Computed values

crystal & symmetry & theory & result \\
\hline
TlGaSTe & P3m1, No. 156 & r2SCAN+rVV10 & density of states within about 0.2 eV of the Fermi level 0.084 states/eV per atom \\
Mg₂HfAl & P4/mmm, No. 123 & SCAN+rVV10 & volume 19.2 Å³ per atom \\